{"compound": "ZrTiSn", "space_group": "P4/nmm", "system": "(001) surface, slab thickness = 7.7 Å", "method": "hybrid DFT (HSE06)", "calculated band gap [eV]": 0.00}
{"compound": "Ag3O4", "space_group": "P21/c", "system": "(010) surface, 9.2 Å film", "method": "DFT (r2SCAN)", "density of states within about 0.2 eV of the Fermi level [states/eV per atom]": 0.585}
{"compound": "CaNiSi2", "space_group": "Cmcm", "method": "DFT (PBEsol)", "density of states within about 0.4 eV of the Fermi level [states/eV per atom]": 0.333}
{"compound": "TaTe5", "space_group": "Cmcm", "system": "neutral Te vacancy (VTe) (6-fold site), 36-site supercell", "method": "rVV10", "density of states within about 0.4 eV of the Fermi level [states/eV per atom]": 0.504}
{"compound": "HfSn3S8", "space_group": "Pm", "system": "neutral S vacancy (VS) (site 4 of 8), 24-site supercell", "method": "r²SCAN+D3(BJ)", "mean outward shift of the defect site's first shell of neighbours [Å]": 0.020, "largest shift of a host atom [Å]": 0.624}
{"compound": "SrAg2GaSn", "space_group": "Imm2", "method": "hybrid DFT (HSE06)", "density of states within about 0.4 eV of the Fermi level [states/eV per atom]": 0.366}
{"compound": "Sr2LaRh4Sb3", "space_group": "C222", "system": "Ni at the Rh position (NiRh) (site 1 of 3), 1 in every 12 substituted", "method": "hybrid DFT (HSE06)", "density of states within about 0.4 eV of the Fermi level [states/eV per atom]": 0.431}
{"compound": "beta-Si3N4", "space_group": "P6_3/m", "system": "Nb at the Si position (NbSi), doped with 16.7% niobium", "method": "AM05", "remark": "doubtful: differences from other cells or methods may come from unequal k-meshes, smearings or other settings", "largest spin moment on one atom [μB]": 0.185}
{"compound": "W2ReS4Se2", "space_group": "Cm", "method": "HSE06+D3(BJ)", "density of states within about 0.2 eV of the Fermi level [states/eV per atom]": 0.292}
{"compound": "Ti6In2N", "space_group": "P-3m1", "system": "(10-10) surface, slab thickness = 20.4 Å", "method": "PET-OMat-S (machine-learned potential)", "surface energy [J/m²]": 1.45}
{"compound": "RbNa2SbO4", "space_group": "I-42m", "system": "(100) surface, slab thickness = 14.9 Å", "method": "MS-PBEl", "electron affinity [eV]": 3.22}
{"compound": "Zr6AuSn2", "space_group": "P31m", "system": "neutral Au antisite on the Zr site (AuZr) (13-fold site), relative to the pure elements, supercell of 27 atoms", "method": "rev-vdW-DF2", "remark": "doubtful: it includes the strain energy of another functional's geometry", "formation energy [eV]": 1.01}
{"compound": "CaCd2", "space_group": "P6_3/mmc", "system": "W at the Ca position (WCa), 1 in every 12 substituted", "method": "optB88-vdW", "density of states within about 0.4 eV of the Fermi level [states/eV per atom]": 0.558}
{"compound": "MgZn7SSe7", "space_group": "Cm", "system": "neutral S self-interstitial (S_i), relative to the pure elements, supercell of 32 atoms", "method": "rSCAN", "remark": "doubtful: it includes the strain energy of another functional's geometry", "formation energy [eV]": 1.86}
{"compound": "CoCuO3", "space_group": "R-3", "system": "(11-20) surface, slab thickness = 7.2 Å", "method": "DFT (PBEsol)", "calculated band gap [eV]": 0.00}
{"compound": "Ba2SrFeO6", "space_group": "I4/m", "system": "(100) surface, slab thickness = 11.8 Å", "method": "hybrid DFT (HSE06)", "remark": "doubtful", "calculated band gap [eV]": 0.30}
{"compound": "Ba3Ge4", "space_group": "Cmmm", "system": "neutral Ge vacancy (VGe) (site 1 of 4), barium-rich, 28 atoms/cell", "method": "DFT (r2SCAN)", "remark": "doubtful: it includes the strain energy of another functional's geometry", "formation energy [eV]": 0.01}
{"compound": "MgNi3F8", "space_group": "R-3m", "system": "sheet, 2 layers", "method": "OFR2", "ionization potential [eV]": 7.22}
{"compound": "Zn2V3MnO8", "space_group": "C2/m", "system": "neutral vanadium vacancy (Vac_V) (site 1 of 2), 28-site supercell", "method": "hybrid DFT (HSE06)", "remark": "doubtful: the run may have ended in a false, metastable or unconverged electronic or spin state", "density of states within about 0.4 eV of the Fermi level [states/eV per atom]": 0.081, "spin polarisation near the Fermi level [%]": 32.54, "net spin moment of the cell [μB]": 1.476, "largest spin moment on one atom [μB]": 2.850}
{"compound": "TaRu2Ge", "system": "thin (100)-oriented layer, ≈8-Å-thick layer with the outermost Ru substituted by Fe, indices in the ordered crystal's lattice basis", "method": "DFT (LDA)", "net magnetic moment [μB per atom]": 0.35}
{"compound": "ScCo2ZnGe2", "space_group": "P-3m1", "method": "MACE-MPA-0 (machine-learned potential)", "elastic constant C44 [GPa]": 54.10, "Poisson's ratio (Hill average)": 0.294, "longitudinal speed of sound in a polycrystal [km/s]": 5.121, "transverse speed of sound in a polycrystal [km/s]": 2.765, "elastic Debye temperature [K]": 374.7}
{"compound": "Cs2HOCl", "space_group": "P2_1/m", "method": "r²SCAN+rVV10", "mean electron effective mass [electron masses]": 0.40}
{"compound": "Ag3AsSe4", "space_group": "Pmn21", "method": "HLE17", "mean electron effective mass [electron masses]": 0.17}
{"compound": "CsPdTe", "space_group": "C2/m", "system": "(010) surface, slab thickness = 4.6 Å", "method": "hybrid DFT (HSE06)", "remark": "doubtful: it includes the strain energy of another functional's geometry", "surface energy [J/m²]": 0.46}